{"compound": "orthorhombic TiAl2", "space_group": "Cmmm, #65", "method": "WC", "mean density of states in a window of roughly ±0.4 eV centred on E_F [states/eV per atom]": 0.481}
{"compound": "AlB2-type YSi2", "method": "HSE12s", "mean density of states in a window of roughly ±0.4 eV centred on E_F [states/eV per atom]": 0.465}
{"compound": "HfNbCSe", "space_group": "P-6m2", "method": "vdW-DF-cx", "mean density of states in a window of roughly ±0.4 eV centred on E_F [states/eV per atom]": 0.357}
{"compound": "tetragonal La2Au8InAg", "space_group": "P-4m2, #115", "system": "SL with (m, n) = (1, 1)", "method": "DFT-HSE06", "mean density of states in a window of roughly ±0.4 eV centred on E_F [states/eV per atom]": 0.381}